Computed values

When H2 adsorbed on TiN(111), with a full layer of O in the places of the next N, and H on one O in three, carrying the product of O-H* + CoCp(CO)2 → O-Co(CO)2* + CpH (0.93 nm² periodic slab model) is calculated with rev-vdW-DF2//r2SCAN+rVV10 (remark: not checked against measurements; includes a rearrangement of the surface; the precursor's own reaction is doubtful), the molecular adsorption energy, E(surface + molecule) − E(surface) − E(molecule) is -0.24 eV.